Calculated properties

Crystal; System; Functional; Remark; Nuclear quadrupole coupling constant C_Q of ¹⁷O [MHz]
InGaZnO4 quenched into the amorphous state at 3 K ps⁻¹; "O atom (bonded to 3 In and 1 Zn; 3.43 Å from the defect) at interstitial H (charge -1; as a hydroxyl; nearest metals Zn at 2.5 Å, Ga at 2.7 Å, Ga at 2.8 Å, Zn at 2.8 Å and In at 2.9 Å)"; HSE06 on r²SCAN geometries; "such values missed their lab check; a learned potential made the glass; metals trap two of the electrons, and in HSE06 such forms are almost never as stable as charge +1"; 1.30